Compound	Space group	System	Theory	Shortest Ca–F bond length, q = +1 [Å]	off-centre displacement of the Ca atom at charge +1 [Å]	Shortest Ca–F bond length, q = 0 [Å]	off-centre displacement of the Ca atom at charge 0 [Å]	Shortest Ca–F bond length, q = -1 [Å]	off-centre displacement of the Ca atom at charge -1 [Å]
orthorhombic YF3	Pnma	Ca on Y's site	HSE	2.28	0.19	2.22	0.24	2.35	0.05